DFT results

With HSE12s, we obtain for Ta2NbAsP2 (space group Amm2, orthorhombic) a density of states within about 0.2 eV of the Fermi level of 0.136 states/eV per atom.
Calculations on Sn3Se4Te2 (space group P-3m1) with rVV10 yield a density of states within about 0.2 eV of the Fermi level of 0.389 states/eV per atom.
Calculations on RhAu2Zn4 (space group I4/mmm, tetragonal) with DFT-LDA yield a density of states within about 0.2 eV of the Fermi level of 0.309 states/eV per atom.
With r2SCAN+SOC, we obtain for TiVTa6 (space group P4/mmm, tetragonal) a density of states within about 0.2 eV of the Fermi level of 1.537 states/eV per atom.
With r2SCAN meta-GGA, we obtain for GaAl3N2Sb2 (space group P-4m2, tetragonal) a density of states within about 0.2 eV of the Fermi level of 0.200 states/eV per atom.
With BEEF-vdW, we obtain for D019 WCo3 (ε_biax = +3% in the (10-10) plane, all other strains zero) a density of states within about 0.2 eV of the Fermi level of 0.760 states/eV per atom, a spin polarisation near the Fermi level of -13.50 %, a largest spin moment on one atom of 0.495 μB, an energy relative to the unstrained cell of 37.88 meV/atom and a mean in-plane stress, positive in tension of 16.12 GPa.
With DFT-LDA, we obtain for CrB-type ScSi (at p = 5 GPa) a density of states within about 0.2 eV of the Fermi level of 0.506 states/eV per atom and a mean Fermi velocity of 4.357 10⁵ m/s.
Calculations on CaZn2Si2 (space group P6_3/mmc, hexagonal) with r2SCAN meta-GGA (remark: doubtful) yield a density of states within about 0.2 eV of the Fermi level of 0.419 states/eV per atom.
Calculations on HfRuCuSi2 (space group I-4m2, tetragonal) ((001) in-plane biaxial strain of +0.75%) with r2SCAN meta-GGA yield a density of states within about 0.2 eV of the Fermi level of 0.618 states/eV per atom, an energy relative to the unstrained cell of 1.154 meV/atom and a mean in-plane stress, positive in tension of 1.728 GPa.
With DFT (PBEsol), we obtain for Hf2TiVN (space group P4/mmm, tetragonal) (in the Hf2TiTaN lattice) a density of states within about 0.2 eV of the Fermi level of 0.901 states/eV per atom, a largest spin moment on one atom of 0.000 μB, a Drude plasma energy (mean over directions) of 3.845 eV, a Drude plasma energy (in the basal plane) of 3.831 eV, a Drude plasma energy (along c) of 3.872 eV and a resistivity times mean free path, ρλ (mean over directions) of 11.23 10⁻¹⁶ Ω m².
Calculations on HfGa2 (space group P6/mmm, hexagonal) with r2SCAN meta-GGA yield a density of states within about 0.2 eV of the Fermi level of 0.148 states/eV per atom and a mean Fermi velocity of 5.892 10⁵ m/s.
Calculations on WV2S5Te (space group Cm, monoclinic) with rVV10 yield a density of states within about 0.2 eV of the Fermi level of 0.540 states/eV per atom, a spin polarisation near the Fermi level of 11.81 % and a largest spin moment on one atom of 0.619 μB.